DFT results

bare TiSi2 (001) substrate (C54 phase), surface Ti atom (bonded to 2 H and 8 Si; level with the adsorbate-free surface's top heavy atom) beside intact adsorbed H2, surface coverage 0.64 nm⁻² | r2SCAN on r2SCAN+rVV10 geometries (remark: the thin slab distorts; the surface is metastable, as it has a lower form) | Bader charge of Ti (ground state) 1.23 e | Bader charge of Ti (with the core hole, counting its charge) 0.83 e
clean TiN(100) slab, surface Ti atom (bonded to 5 N, and to F of the adsorbate; 0.2 Å above the adsorbate-free surface's top heavy atom; one of 3 alike) beside reacted ClF3 (split into Cl (on Ti) and 3 × F (on Ti)), surface coverage 0.86 nm⁻² | r2SCAN on r2SCAN+rVV10 geometries (remark: other products may be lower) | Bader charge of Ti (ground state) 2.06 e | Bader charge of Ti (with the core hole, counting its charge) 1.70 e